Simulation summary

* InN3Sc2 in #10, neutral In-on-Sc antisite (InSc) (site 1 of 3), 24-atom cell, from the pure elements: MACE-MPA-0 (machine-learned potential) formation energy 4.56 eV
* F6PdSr in #148, neutral H interstitial (H_i), 32-atom cell, from the pure elements: SevenNet-0 (machine-learned potential) formation energy -1.37 eV
* Hf2N6Nb3Ta in #156, neutral vacancy on the Nb sublattice (VNb) (site 1 of 3), 48-atom cell, from the pure elements: HSE06 (remark: doubtful: it includes the strain energy of another functional's geometry) formation energy 3.25 eV
* As5Ga5In2P2 in #44, neutral vacancy on the As sublattice (VAs) (site 3 of 5), 28-atom cell, from the pure elements: MACE-MPA-0 (machine-learned potential) formation energy 2.33 eV